{"formula": "MoAl", "sg": "Cmmm", "xc": "PET-MAD-S 1.6 (machine-learned potential)", "remark": "doubtful: it relaxed to a cell whose proportions differ from the given one's by over 8%", "average volume per atom [Å^3/atom]": 15}